DFT results

Crystal  Symmetry  Case  Theory  Result
Ag3FO4S  P-43m  -3% uniaxial strain along [110]  DFT (PBEsol)  energy relative to the unstrained cell 0.496 meV/atom; uniaxial stress, positive in tension -0.447 GPa
Rh2O3(II)-type In2O3  -  -0.75% uniaxial strain along [010]  r²SCAN+D4  energy relative to the unstrained cell 0.464 meV/atom; uniaxial stress, positive in tension -1.605 GPa
9R-BaO3Ru  R-3m  -0.8% uniaxial strain along [0001]  PET-MAD-S 1.6 (machine-learned potential)  energy relative to the unstrained cell 0.458 meV/atom; uniaxial stress, positive in tension -1.358 GPa
InSiS3  P-31m  +1% biaxial strain in the (0001) plane, other dimensions held  r²SCAN+D4  energy relative to the unstrained cell 2.250 meV/atom; mean in-plane stress, positive in tension 1.605 GPa
KRb3Pt2H4  P-4m2  -0.8% uniaxial strain along [100]  r2SCAN meta-GGA  energy relative to the unstrained cell 0.146 meV/atom; uniaxial stress, positive in tension -0.225 GPa
beta-BMn  -  +2% biaxial strain in the (100) plane  PET-OMat-S (machine-learned potential)  energy relative to the unstrained cell 11.23 meV/atom; mean in-plane stress, positive in tension 10.71 GPa
LaS4Tl2Y  P2/m  +0.8% biaxial strain in the (001) plane  DFT-LDA  energy relative to the unstrained cell 0.914 meV/atom; mean in-plane stress, positive in tension 0.702 GPa
Ag2AsS3  Imm2  -1.5% biaxial strain in the (100) plane  r2SCAN meta-GGA  energy relative to the unstrained cell 2.567 meV/atom; mean in-plane stress, positive in tension -1.219 GPa
ordered In0.5Ga0.5BN2  I-42m  +0.8% biaxial strain in the (110) plane  r2SCAN meta-GGA  energy relative to the unstrained cell 1.874 meV/atom; mean in-plane stress, positive in tension 4.390 GPa
SrCaO2  R-3m  -4.5% biaxial strain in the (11-20) plane  rigid-ion Morse (force field)  energy relative to the unstrained cell 37.85 meV/atom; mean in-plane stress, positive in tension -9.491 GPa
BaO6Ta2  P-31m  -0.8% biaxial strain in the (0001) plane  DFT (PBEsol)  energy relative to the unstrained cell 1.858 meV/atom; mean in-plane stress, positive in tension -2.261 GPa
ordered In0.75Ga0.25Te0.5Se0.5  R3m  +2.25% shear strain between [1-100] and [11-20]  r²SCAN+rVV10  energy relative to the unstrained cell 1.125 meV/atom; shear stress 0.514 GPa
beta-HgS  F-43m  -1% uniaxial strain along [001]  BLYP  energy relative to the unstrained cell 0.197 meV/atom; uniaxial stress, positive in tension -0.204 GPa
wolframite-type GaO4Ta  -  -2.4% biaxial strain in the (001) plane  MACE-MPA-0+D3(BJ) (machine-learned potential)  energy relative to the unstrained cell 14.34 meV/atom; mean in-plane stress, positive in tension -9.204 GPa
CuLiNaPS4  I-4  +1.6% biaxial strain in the (001) plane  r2SCAN meta-GGA  energy relative to the unstrained cell 1.229 meV/atom; mean in-plane stress, positive in tension 0.623 GPa
Ag2Cl6Zr  R-3  -1% biaxial strain in the (0001) plane  DFT-LDA  energy relative to the unstrained cell 0.634 meV/atom; mean in-plane stress, positive in tension -0.462 GPa